Calculated properties

RuIr3O8 (space group Cmmm)
functional: SevenNet-l3i5 (machine-learned potential)
remark: without LO-TO splitting
highest Γ-point phonon frequency: 688 cm-1

ordered Hf0.2Ti0.8N (space group No. 71)
functional: PET-MAD-S 1.6 (machine-learned potential)
remark: without LO-TO splitting
highest Γ-point phonon frequency: 584 cm-1

BiSb3Se2Te4 (space group No. 8)
functional: PET-OMat-S+D3(BJ) (machine-learned potential)
remark: without LO-TO splitting
highest Γ-point phonon frequency: 175 cm-1

PbSiGe2 (space group No. 160)
functional: PET-MAD-S 1.6 (machine-learned potential)
remark: without LO-TO splitting
highest Γ-point phonon frequency: 369 cm-1